DFT results

formula & symmetry & case & functional & remark & result & experiment \\
\hline
cubic diamond (C) & - & Al substitutional, 1 in 32 & GGA-PBEsol & - & computed largest spacing between adjacent energy levels near the Fermi level 3.224 eV; computed ε(lowest unoccupied) − ε(highest occupied) 0.000 eV & C (diamond, Fd-3m): band gap = 5.45 eV (undoped) \\
HfGeSi₂O₈ & C2 & neutral vacant O site (2-fold site), 24-atom cell & HSE06@PBE & doubtful & computed largest spacing between adjacent energy levels near the Fermi level 2.012 eV & - \\
rock-salt MgSe & Fm3̄m & neutral vacant Se site, 32-atom cell & r²SCAN & - & computed largest spacing between adjacent energy levels near the Fermi level 1.077 eV; computed ε(lowest unoccupied) − ε(highest occupied) 1.077 eV & undoped MgSe (zinc blende, F-43m): band gap = 4.05 eV (300 K) \\
YNbO₄ & P2/c & - & revPBE & - & computed largest spacing between adjacent energy levels near the Fermi level 3.466 eV; computed ε(lowest unoccupied) − ε(highest occupied) 3.466 eV & YNbO4 (C2/c): band gap = 4.1 eV \\
BiSbBr6 & R3 & - & HSE06@PBE & - & computed largest spacing between adjacent energy levels near the Fermi level 3.168 eV; computed ε(lowest unoccupied) − ε(highest occupied) 3.168 eV & - \\
NaLiTa₂O₆ & R3 & - & HSE06@PBE & - & computed largest spacing between adjacent energy levels near the Fermi level 5.204 eV; computed ε(lowest unoccupied) − ε(highest occupied) 5.204 eV & - \\
HfZrO₄ & P4̄m2 & - & HSE & - & computed largest spacing between adjacent energy levels near the Fermi level 5.964 eV; computed ε(lowest unoccupied) − ε(highest occupied) 5.964 eV & - \\
HfGe₃O₈ & Cmmm & N incorporated on the O sublattice (site 1 of 3), 12.5% N & HSE06@PBE & - & computed largest spacing between adjacent energy levels near the Fermi level 3.418 eV; computed ε(lowest unoccupied) − ε(highest occupied) 3.418 eV; total spin magnetic moment of the cell 1 μB; largest single-site spin moment (m_max) 0.324 μB & - \\